Computed values

With r2SCAN, we obtain for Ti2CoSi2 (C2/m) a shear modulus of 100 GPa and a modulus of elasticity of 249 GPa. With TASK, we obtain for ordered In0.875Al0.125P (F-43m, cubic) a theoretical bandgap of 2.18 eV. With r2SCAN+rVV10, we obtain for Cs2Se4SnZn (C2/c, monoclinic) a bulk elastic modulus of 25 GPa. With rev-vdW-DF2, we obtain for Al2MgSe4 (R-3m, rhombohedral) an atomic volume of 24.3 Å³ per atom. With r2SCAN, we obtain for Ca6MgO7 (R-3, rhombohedral) an atomic volume of 13.2 Å³ per atom. Calculations on BaHfTe3 (Pnma, orthorhombic) with HSE06 yield a theoretical direct band gap of 0.35 eV and a theoretical SOC-corrected band gap of 0.19 eV. Calculations on O1-NiO2 with r2SCAN+U+rVV10 yield a shear modulus of 54 GPa and a modulus of elasticity of 134 GPa. With HSE06, we obtain for Be24C9N4 (I4/m, tetragonal) a theoretical bandgap of 2.48 eV. With r2SCAN+rVV10, we obtain for Be4MgSe4Te (P21, monoclinic) a theoretical bandgap of 3.51 eV. Calculations on a (10-11) slab of MgO (P-6m2, hexagonal) with r2SCAN (remark: may be polar) yield a γ_surf of 1.92 J/m2. Measurements on MgO (Fm-3m) find a mean surface energy of 1.04 J/m² (powder, smoke particles, heat of solution). With r2SCAN+rVV10, we obtain for O24Pb4Pt3Sn5 (P2, monoclinic) a magnetization M of 0.00 μB/atom. Calculations on MoN4Ti3 (I-43m, cubic) with r2SCAN yield a magnetization M of 0.00 μB/atom. Calculations on B2IrLi2 (P4/mbm, tetragonal) with r2SCAN yield a formation energy of 0.01 eV atom⁻¹. With HSE06, we obtain for Ge5P6Sn2Zn3 (I-43m, cubic) a theoretical direct band gap of 1.51 eV. Calculations on a (111) slab of Ga2Nd2O7Sr (Cmcm, orthorhombic) with r2SCAN yield a γ_surf of 1.28 J/m2. Calculations on a (0001) slab of Ag5Al4Cd3 (P-6m2, hexagonal) with PBEsol yield a γ_surf of 0.49 J/m2.